Computed values

Calculations on a Zn atom (bonded to 4 O at 1.88 to 2.17 Å) in amorphous InGaZnO4 of low density (5.24 g/cm³) (defect-free, quenched sample 7) with r2SCAN (remark: such values missed their lab check; a learned potential made the glass) yield a ⁶⁷Zn quadrupolar coupling constant C_Q of -24.4 MHz and a quadrupole asymmetry parameter η of 0.54.